formula	symmetry	theory	result
MnFeAl	P63/mmc, No. 194	r2SCAN	energy of formation -0.2 eV/atom
MnFeHfN3	Pc, No. 7	r2SCAN	largest atomic moment 3.50 μB; magnetisation 0.00 T